First-principles data

Crystal & Space group & System & Method & Result \\
\hline
AgCu$_{2}$TiS$_{4}$ & I$\bar{4}$2m & point defect Br$_{\mathrm{S}}$, 1/16 substitution & r²SCAN+SOC & electronic DOS in a window of about ±0.4 eV centered on the Fermi energy 0.603 states/eV per atom \\
Zr$_{3}$MoAl$_{2}$N$_{2}$ & P3m1 & - & DFT (PBEsol) & softest optical mode frequency at q = 0 (negative if unstable) 77.49 1/cm \\
cubic scandium(III) oxide & Ia$\bar{3}$ & point defect Sr$_{\mathrm{Sc}}$ (site 1 of 2), 1/16 substitution & hybrid DFT (HSE06) & calculated energy gap between occupied and unoccupied states 0.000 eV \\
Hf$_{2}$TiV$_{2}$S$_{10}$ & P$\bar{3}$m1 & point defect Ti$_{\mathrm{V}}^{0}$, 45-atom host supercell, chemical potentials taken from the elemental phases & rVV10 & ΔE$_{f}$ -1.52 eV \\